First-principles data

Calculations on a (1 0 0)-oriented tetragonal Ga2AlSb3 surface (I-4m2) (6.6 Å thick film) with PET-OMAD-S+D3(BJ) (machine-learned potential) yield a γ_surf of 0.81 J/m^2.

With r²SCANh, we obtain for a (1 1 0)-oriented rutile TiO2 surface (P4_2/mnm) (6.5 Å thick film) a calculated lowest direct band-gap energy E_dir of 3.706 eV. In experiments on bulk TiO2 (rutile, P42/mnm), the smallest direct gap is 3.2 eV.

Calculations on monoclinic NaLiSi4N6 (Cm) with PBE yield an electron band mass of 0.45 mₑ.

Calculations on the neutral Rh_Mo defect in rhombohedral MoRh (R-3m) (biaxial ε∥ = -1% in (0001) ({111} in cubic indices), 32 atoms/cell) with PBEsol+D3(BJ)-ATM yield a density of states N(E) averaged over approximately EF ± 0.4 eV of 0.950 states/eV per atom.

Calculations on the (100) surface of Ni2Au (C2/m) (19.6 Å film) with EAM (force field) yield a γ_surf of 1.12 J/m^2.

With CHGNet 0.3.0 (machine-learned potential), we obtain for orthorhombic WTiO4 (Cmmm) (remark: doubtful: it relaxed to a cell whose proportions differ from the given one's by over 8%) a volume of 11.5 Å³ per atom.

Calculations on the neutral F_i defect in stishovite (SiO2) (P4_2/mnm) (silicon-rich, 24 atoms/cell) with SevenNet-l3i5 (machine-learned potential) yield a formation enthalpy of 4.29 eV.

Calculations on Si with HSE06@PBE yield a calculated lowest direct band-gap energy E_dir of 3.300 eV. When it is measured, the smallest direct gap is 3.43 eV (0 K, at zone centre).